TM predicts that Ti6Si2BC (space group C2/m) has a calculated band gap of 0.0 eV.
r2SCAN+rVV10 gives BiSnAu (space group I4mm) a D(E) averaged from about 0.2 eV below to about 0.2 eV above E_F of 0.410 states/eV per atom.
DFT-LDA predicts that chrome carbide (space group P4/mbm) (+1.5% isotropic strain within the (110) plane) has a D(E) averaged from about 0.2 eV below to about 0.2 eV above E_F of 0.971 states/eV per atom.
r²SCAN gives Co2NbV3 (space group P4/mmm) (remark: doubtful) a lowest Γ-point phonon frequency excluding acoustic modes (imaginary reported as negative) of 124.7 cm⁻¹.
DFT-LDA gives MgGa2Se4 (space group P-42m) a m_e* of 0.14 m₀.
BEEF-vdW gives Fe2Sr3O4Cl2 (space group I4/mmm) a magnetization M of 0.6 μB per atom.
rev-vdW-DF2 predicts that V2Nb2S5Se3 (space group P3m1) (at 3 gigapascals) has a D(E) averaged from about 0.4 eV below to about 0.4 eV above E_F of 0.601 states/eV per atom, a spin polarization P close to the Fermi level of 4.59 % and a max. atomic spin moment m_s of 0.545 μB.
HSE06+D3 predicts that CCl3F3Si (space group C2/m) (at 1.5 gigapascals) has a maximum first-shell Cl–neighbour separation r_max of 2.002 Å.